DFT-LDA gives cubic double perovskite Sr<sub>2</sub>AlNbO<sub>6</sub> ((111) biaxial strain, ε = +3%) an E(ε) − E(0) of 24.07 meV per atom and a mean in-plane stress σ<sub>∥</sub> (positive = tensile) of 10.97 GPa. PET-OMat-S (machine-learned potential) gives La<sub>2</sub>ZrNbGe<sub>2</sub> (Immm) a wavenumber of the lowest-lying optical phonon at the Brillouin zone centre (negative if imaginary) of 66.14 cm-1. TM gives MoSiSb (I4mm) a calculated E<sub>gap</sub> of 0.00 eV. r2SCAN meta-GGA predicts that Ga<sub>3</sub>NP<sub>2</sub> (Imm2) ((001) biaxial strain, ε = -0.8%) has an E(ε) − E(0) of 1.212 meV per atom and a mean in-plane stress σ<sub>∥</sub> (positive = tensile) of -1.433 GPa.